First-principles data

Al₂MgO₆Ti (R3) | MACE-MPA-0 (machine-learned potential) | compression modulus 189 GPa
PbTe₄Zn₃ (P4̄3m) | optB88-vdW | compression modulus 35 GPa